Within DFT-PBEsol, Pt3Fe5 [P4/mmm] is found to have an electronic DOS in a window of about ±0.2 eV centered on the Fermi energy of 1.036 states/eV per atom, a DOS spin polarization near EF of -49.20 % and a highest spin magnetic moment among all atomic sites of 2.714 μB.
Within DFT-HSE06, CuTa [P2_1/m] (lattice fixed to that of TaRh) is found to have an electronic DOS in a window of about ±0.2 eV centered on the Fermi energy of 0.632 states/eV per atom and an avg. Fermi velocity vF of 4.402 10⁵ m/s.
Within DFT-PBEsol, Rh4AgPt3 [P2/m] is found to have an electronic DOS in a window of about ±0.2 eV centered on the Fermi energy of 1.448 states/eV per atom.
MnCo3Fe4 [Pmmm] was studied in DFT-PBEsol (remark: doubtful), where its electronic DOS in a window of about ±0.2 eV centered on the Fermi energy equals 1.279 states/eV per atom, its DOS spin polarization near EF equals 9.55 %, its G_VRH equals 138.7 GPa, its VRH-averaged elastic modulus E equals 338.3 GPa, its highest spin magnetic moment among all atomic sites equals 2.053 μB and its isotropic Poisson ratio (VRH) equals 0.219.
Within OFR2, Zn2HgBa [R3m] (lattice fixed to that of BaMgZn2) is found to have an electronic DOS in a window of about ±0.2 eV centered on the Fermi energy of 0.773 states/eV per atom and an avg. Fermi velocity vF of 4.552 10⁵ m/s.
MnNi5 [P-62m] was studied in DFT-PBEsol, where its electronic DOS in a window of about ±0.2 eV centered on the Fermi energy equals 1.413 states/eV per atom, its DOS spin polarization near EF equals -26.58 %, its G_VRH equals 90.24 GPa, its VRH-averaged elastic modulus E equals 235.5 GPa, its second-order elastic constant C11 equals 325.1 GPa and its second-order elastic constant C12 equals 142.7 GPa.
Within OFR2, W2ZrTaC4 [P2/m] is found to have an electronic DOS in a window of about ±0.2 eV centered on the Fermi energy of 0.339 states/eV per atom.
TlBaO3 [Pm-3m] was studied in rMGGAC, where its electronic DOS in a window of about ±0.2 eV centered on the Fermi energy equals 0.343 states/eV per atom.